## MgNa2SiSe4 in I-42m
r2SCAN+rVV10 results
density ρ: 3.76 g/cc
formation energy with respect to competing phases: 16 meV per atom
crystal binding energy relative to isolated atoms: 3.57 eV atom⁻¹

## zirconium cadmium carbide (Zr3CdC) in Cmcm
r2SCAN+rVV10, for the best-conducting or the mean polarisation results
energy of the lowest-lying plasmon mode for the most conducting or the mean polarization: 16.31 eV

## yttrium zirconium tantalum oxide (YZr2TaO8) in I-42m
DFT-r2SCAN results
net magnetization: 0.00 μ_B/atom

## H-LaBO3
DFT-r2SCAN results
electronic contribution to the dielectric constant from r2SCAN: 3.48

## RbIrSn2 intermetallic in Cmcm
DFT-r2SCAN results
ΔH_f: -0.22 eV atom⁻¹

## PbHg(SCN)4 in I222
DFT-r2SCAN results
static ε_r: 13.9

## neodymium silver telluride (NdAgTe2) in P21212
DFT-r2SCAN results
density ρ: 6.61 g/cc
formation energy with respect to competing phases: 29 meV per atom

## Ca2CuZn intermetallic in Pmma
r2SCAN+rVV10 results
ΔH_f: -0.15 eV atom⁻¹